an Hf2=O• dangling bond near the a-HfO2/1L WS2 interface (1.5 Å into the amorphous HfO2 from interface 2) was studied in TASK (remark: one site in one model; one charge is only metastable; the same calculation in HSE06 missed its lab check), where its transition level above valence band of monolayer WS2 (+1/0) equals -0.25 eV, its transition level above valence band of monolayer WS2 (+1/-1) equals -0.24 eV and its transition level above valence band of monolayer WS2 (0/-1) equals -0.22 eV.